Computed values

rock-salt CrN (space group Fm-3m), (110) surface
functional: DFT-r2SCAN
surface energy per unit area: 1.78 J m⁻²

BeSiP₂(110) surface (space group Pna2₁)
functional: DFT-r2SCAN
surface energy per unit area: 1.06 J m⁻²

LiMgH3 (space group Pnma), (010) surface
functional: DFT-r2SCAN
surface energy per unit area: 0.52 J m⁻²

Na₄Tl₄Al₆Si₆O₂₄BrF(110) surface (space group P23)
functional: DFT-r2SCAN
remark: perhaps lowered by a distortion
surface energy per unit area: 1.06 J m⁻²

Si11As4 (space group P-3m1), (0001) surface
functional: DFT-r2SCAN
surface energy per unit area: 0.03 J m⁻²

CO₂(101) surface (space group P4₂/mnm)
functional: DFT-r2SCAN
surface energy per unit area: 0.05 J m⁻²

Pt₄ZnSi₃(101̄1) surface (space group R3)
functional: DFT-PBEsol
surface energy per unit area: 0.82 J m⁻²

ScGe2 (space group Cmcm), (041) surface
functional: DFT-r2SCAN
surface energy per unit area: 1.17 J m⁻²